Calculated properties

When AuSr$_{2}$N (R-3m, rhombohedral) is calculated with DFT (PBEsol), the c$_{33}$ is 90.14 GPa, the c$_{44}$ is 29.02 GPa, the isotropic Poisson ratio (VRH) is 0.279, the speed of sound (longitudinal, polycrystalline) is 3.459 km/s, the polycrystalline transverse sound velocity is 1.916 km/s and the elastic Debye temperature θ$_{D}$ is 222.4 K.
When ordered In$_{0.875}$Al$_{0.125}$N (P3m1, trigonal) is calculated with SCAN0, the theoretical minimum direct energy gap is 1.767 eV.
When Cu$_{4}$Cr (C2/m, monoclinic) is calculated with DFT (PBEsol), the mean atomic volume is 11.3 Å³ per atom.
We ran DFT (PBEsol) on CaAl3 (Fm-3m) and found that its mean atomic volume is 19.9 Å³ per atom.
When AlB$_{2}$N$_{3}$ (Imm2, orthorhombic) (-1% uniaxial strain along [010]) is calculated with r2SCAN meta-GGA, the longest Al bond length in the first coordination shell is 1.857 angstrom and the mean strain normal to the load axis is 0.200 %.
We ran DFT-LDA on Ca2Sc3GaTe8 (Pm) and found that its hole effective mass (harmonic mean over directions) is 0.492 m₀.
We ran PET-OMat-S (machine-learned potential) on PtInHf$_{4}$N$_{2}$ (P-6m2, hexagonal) (remark: without LO-TO splitting) and found that its top zone-centre optical mode is 499 1/cm.
We ran HISS on ZnCd$_{4}$SeTe$_{4}$ (I-4m2, tetragonal) and found that its softest optical mode frequency at q = 0 (negative if unstable) is 33.14 1/cm.
When Bi$_{2}$BaB$_{2}$O$_{7}$ (R32, rhombohedral) is calculated with DFT (PBEsol), the average electron effective mass is 0.58 m₀.
We ran DFT (PBEsol) on Ag2SO2 (Fdd2) and found that its mean atomic volume is 14.3 Å³ per atom.
When ordered HgTe$_{0.5}$Se$_{0.5}$ (P-4m2, tetragonal) is calculated with Stillinger-Weber (force field), the mean atomic volume is 30.8 Å³ per atom.
When Cr$_{2}$TiCN$_{2}$ (P3m1, trigonal) is calculated with DFT (PBEsol), the bulk elastic modulus is 333 GPa.
We ran DFT (PBEsol) on CuSnAsTe (R3m) and found that its near-Fermi-level density of states (DOS, window half-width ≈ 0.2 eV) is 0.207 states/eV per atom and its mean magnitude of the group velocity on the Fermi surface is 4.835 10⁵ m/s.
When In$_{2}$Sc$_{2}$YN$_{5}$ (Cm, monoclinic) (+4.5% biaxial strain in the (001) plane) is calculated with DFT (PBEsol) (remark: without LO-TO splitting), the top zone-centre optical mode is 610 1/cm.
When VHfSi$_{2}$O$_{7}$ (C2, monoclinic) is calculated with DFT (PBEsol), the elastic Debye temperature θ$_{D}$ is 532.1 K.
We ran r2SCAN meta-GGA on Al$_{2}$In$_{2}$Sr$_{2}$Te$_{5}$Se$_{3}$ (P1, triclinic) and found that its average electron effective mass is 0.26 m₀.
We ran DFT (PBEsol) on NbBiSr$_{2}$O$_{6}$ (C2/m, monoclinic) and found that its hole effective mass (harmonic mean over directions) is 0.459 m₀, its modulus of rigidity (Hill average) is 50.48 GPa, its aggregate Young's modulus Y (VRH) is 134.5 GPa, its isotropic Poisson ratio (VRH) is 0.332 and its speed of sound (longitudinal, polycrystalline) is 5.550 km/s.
We ran HSE06 hybrid DFT on L12 Ni$_{3}$Ti (Pm-3m, cubic) and found that its c$_{44}$ is 128.7 GPa, its isotropic Poisson ratio (VRH) is 0.287, its speed of sound (longitudinal, polycrystalline) is 6.555 km/s, its polycrystalline transverse sound velocity is 3.580 km/s and its elastic Debye temperature θ$_{D}$ is 529.2 K.
We ran DFT (PBEsol) on Ga$_{2}$Al$_{4}$Sb$_{5}$As (R3, rhombohedral) and found that its mean atomic volume is 27.8 Å³ per atom.
When γ-iron disilicide (-1% biaxial strain in the (111) plane) is calculated with r2SCAN-L, the theoretical energy gap is 0.00 eV. Experiment gives unstrained FeSi2 (β, Cmce) a band gap of 0.87 eV (pseudo-direct, approximate).
When SnGaAu$_{2}$Sr (Imm2, orthorhombic) is calculated with HSE06 hybrid DFT, the softest optical mode frequency at q = 0 (negative if unstable) is 41.85 1/cm.
When MnV$_{3}$Ta$_{2}$ (R-3m, rhombohedral) (on the lattice of Zr2V3Mn) is calculated with r2SCAN meta-GGA, the average nearest-neighbor distance is 2.616 angstrom and the ⟨d⟩ from the Ta site to its 16 NNs is 3.043 angstrom.
When H4NF (P-43m) (+1.5% shear strain between [110] and [001]) is calculated with HSE06 hybrid DFT, the average nearest-neighbor distance is 1.159 angstrom, the distance from nitrogen to the closest atom in its first coordination shell is 1.032 angstrom and the longest N bond length in the first coordination shell is 1.036 angstrom.
When AlIn$_{3}$P$_{2}$Sb$_{2}$ (Pmm2, orthorhombic) is calculated with PET-MAD-S 1.6 (machine-learned potential) (remark: without LO-TO splitting), the top zone-centre optical mode is 360 1/cm.
We ran HSE06 hybrid DFT on GaGd$_{3}$O (Pm-3m, cubic) (-3.6% uniaxial strain along [001]) (remark: not the ground state) and found that its mean atomic volume is 21.6 Å³ per atom.
When CaMg3Bi2N6 (P1) is calculated with PET-OMat-S (machine-learned potential), the E$_{form}$ is -0.15 eV per atom.
We ran PET-OMat-S (machine-learned potential) on SrTlSCl (R3m, rhombohedral) and found that its E$_{form}$ is -1.68 eV per atom.
When SnSr$_{2}$Te$_{3}$ (Immm, orthorhombic) is calculated with PET-OMAD-S (machine-learned potential), the modulus of rigidity (Hill average) is 21.67 GPa, the aggregate Young's modulus Y (VRH) is 54.46 GPa, the isotropic Poisson ratio (VRH) is 0.257, the speed of sound (longitudinal, polycrystalline) is 3.496 km/s, the polycrystalline transverse sound velocity is 2.000 km/s and the elastic Debye temperature θ$_{D}$ is 203.1 K.
We ran r2SCAN+D3(BJ) on TiHf$_{2}$Se$_{4}$Te$_{2}$ (P3m1, trigonal) and found that its near-Fermi-level density of states (DOS, window half-width ≈ 0.2 eV) is 0.219 states/eV per atom.
We ran DFT (PBEsol) on Al$_{5}$ScN$_{6}$ (P-4m2, tetragonal) (remark: without LO-TO splitting) and found that its top zone-centre optical mode is 828 1/cm.
When Ca2P (R-3m) is calculated with HSE06+D3(BJ), the mean atomic volume is 32.8 Å³ per atom.
When PbCdN$_{2}$ (I-42d, tetragonal) is calculated with CAM-B3LYP, the mean atomic volume is 16.7 Å³ per atom.